Simulation summary

HSE06 run on Ca₂RhTaO₆ [No. 14] finished: theoretical band gap = 2.97 eV
HSE06 run on Sr₂Ag(AsO₄)₂ [No. 12] finished: theoretical band gap = 2.22 eV